Computed values

Compound	Theory	Remark	Reaction energy relative to isolated adsorbed species, without coadsorbate interactions [eV]
CO2(ads) → CO(ads) + O(ads) on the Ru(0001) surface	RPBE//rev-vdW-DF2	not checked against measurements	-1.50